DFT results

Within DFT-r2SCAN, a (010) slab of Cd₂BaCs₂Te₄ in C2/m, No. 12 (9.4 Å slab) is found to have an IP of 3.94 eV.
Al₃In₅Ba₂ in P4̄m2, No. 115 was studied in DFT-PBEsol, where its formation energy per atom equals -0.34 eV per atom.